Calculated properties

r²SCAN run on amorphous 1:1:2 indium-gallium-zinc oxide, O atom (bonded to 1 In and 2 Ga; 3.76 Å from the defect) at interstitial H (charge -1; as H on metal; nearest metals Zn at 1.7 Å, Ga at 1.7 Å, Zn at 2.6 Å, Ga at 3.2 Å and In at 3.3 Å) (remark: not checked against measurements; a learned potential made the glass; usually not the lowest form at this charge; includes a lasting rearrangement of the glass; without the cell's charged background, about 0.2 eV higher per unit of positive charge; with the core hole its sign may differ) finished: initial-state contribution to the O 1s binding energy shift from the average over O atoms in the defect-free film = 0.31 eV, O 1s BE shift (initial state only, same atom, defective minus pristine) = 0.08 eV
r2SCAN-D4/SMD//B3LYP-D4 with no outer waters run on aqueous conversion of [Mg(C6H5O7)(OH)(H2O)2]²⁻ (octahedral, singlet, ligand bound by 1 alcohol OH and 2 carboxyl O, protonated at coordinated alcohol O) to [Mg(C6H5O7)(OH)(H2O)3]²⁻ (octahedral, singlet, ligand bound by 1 alcohol OH and 1 carboxyl O, protonated at coordinated alcohol O), balanced by liquid water; ligand, in any protonation state: citrate (remark: not checked against measurements) finished: standard ΔG at 25 °C = 20.4 kJ/mol
harmonic transition-state theory on optB88-vdW//rev-vdW-DF2 run on dissociation of adsorbed MoO2Br2 into adsorbed MoOBr2 and O on the Br-covered, Si-terminated Mo3Si(110) surface (7.4 Br nm⁻²), surface cell area 1.35 nm² (remark: the same calculation in rev-vdW-DF2 missed its lab check on clean surfaces' barriers; the layer rearranges into a higher form than its reference, and a lower one may exist; no saddle, and the path may rise further; may be too fast, as any rise to the separated fragments isn't counted) finished: log₁₀ of the forward rate constant kf (s⁻¹) at 200 °C = 1.2, log₁₀ of the forward rate constant kf (s⁻¹) at 300 °C = 2.8, log₁₀ of the forward rate constant kf (s⁻¹) at 400 °C = 3.9
PBEsol on HSE06 geometries run on rutile titanium dioxide (No. 136), defect pair of a Ga substitutional on Ti and a H interstitial, charge -1, spin 1/2, about C1 symmetry, nucleus: H with 1 O at 0.98 Å, part of the defect, 5.62 Å from the atom with the most spin finished: ¹H isotropic hyperfine coupling constant = 0.00 MHz, ¹H dipolar hyperfine coupling T (A∥ = a_iso + 2T) = 0.26 MHz, integrated spin magnetization in the atom's Voronoi volume = 0.000 electrons
PBEsol on HSE06 geometries run on 4H-silicon carbide, defect pair of a Cl substitutional on C and a Ti substitutional on Si, 4H polytype, charge +2, spin 1/2, on the quasi-cubic site of C and the quasi-cubic site of Si, about Cs symmetry, nucleus: Si with 3 C at 1.82 to 1.83 Å and 1 Cl at 2.28 Å, 3.9 Å from the atom with the most spin, mean of 2 alike finished: integrated spin magnetization in the atom's Voronoi volume = 0.024 electrons
DLPNO-CCSD(T)/CBS//B3LYP-D4 plus ωB97M-V/SMD solvation run on transformation of H2O plus SiF(OH)2(GeH3) into SiF(OH)3 plus GeH4 under aqueous conditions, in pure water, 1 M undissociated molecules, continuum solvation only (remark: checked against only a few measurements) finished: Gibbs free energy change for the reaction at 25 °C = -108.3 kJ/mol
r²SCAN run on Ti at the coincidence interface of Mo(110) with Ti(0001), lowest-energy site, 1 solute per 1.05 nm², 15:14 coincidence of surface cells, 0.4° rotation, Ti strained 1.4% and -0.6% (remark: an idealized interface, with no sites tried inside the Ti; the partner has distorted; a lower, rearranged form isn't counted) finished: nearest Mo neighbour distance from the Ti solute = 2.71 Å, Q_Bader(Ti solute) = 1.19 e, Hirshfeld-partitioned magnetic moment of solute Ti = 0.00 Bohr magnetons, Voronoi cell volume of the Ti solute = 15.7 Å³
RPBE run on vanadium aluminum carbide (No. 194), MAX structure, stretched along [2-1-10] with every other stress component held at zero finished: Cauchy stress at 1% tensile strain = 2.80 GPa, Cauchy stress at 2.5% tensile strain = 6.70 GPa, Cauchy stress at 5% tensile strain = 12.5 GPa, Cauchy stress at 7.5% tensile strain = 17.3 GPa, Cauchy stress at 10% tensile strain = 21.2 GPa, Cauchy stress at 12.5% tensile strain = 24.2 GPa
r2SCAN+rVV10 run on β-Si3N4(0001) with 6.0 NH2/nm² and 6.0 NH/nm², band of the wag of NH2 bonded to Hf and Si (the 2nd highest in wavenumber of 3 such; one mode per cell) at the reacting site before the step N-H* + N-HfCl3* → (N)2HfCl2* + HCl (earlier: HfCl4 binds at N-H and loses Cl as HCl), cell area 1.5 nm² (remark: such values missed their lab check in r2SCAN+rVV10) finished: ν̃_harm = 905 cm^-1
TASK run on O vacancy near the interface between amorphous Al2O3 and monolayer WSe2, Al2O3 on top, d = 2.1 Å from interface 1 into a-Al2O3, local coordination 3 × Al (remark: one site in one model; one charge is only metastable; not converged with the cell's size; a lower structure may be missing; the same calculation in HSE06 missed its lab check) finished: E(+2/+1) − Ev, 1L-WSe2 = 2.00 eV, E(+2/0) − Ev, 1L-WSe2 = 1.53 eV
r2SCAN+rVV10 run on bare siloxane-terminated α-quartz SiO2(0001), reaction AlMe3 → AlMe2* + Me* (dissociative adsorption), 1.44 nm² supercell (remark: another bond may react more easily; may be largely strain; charges from the smooth valence density) finished: Q_Bader (gas-derived atoms, adsorbed products) = 0.25 e
HSE06 run on germanium-I, Ga–vacancy pair, charge-state-specific ground-state geometry finished: lowest principal value of the force dipole tensor at defect charge q = 0 (positive when it dilates the crystal) = -10.0 eV, median of the three elastic dipole tensor eigenvalues for the defect with charge 0 (positive when the crystal tends to expand) = -4.4 eV, maximum eigenvalue of the elastic dipole tensor Pij for q = 0 (positive = expansive) = -1.0 eV